DFT results

According to r2SCAN+U+rVV10, KFe2VCl8 [P-1] has a splitting between the top valence band and the next same-spin band of 0.10 eV.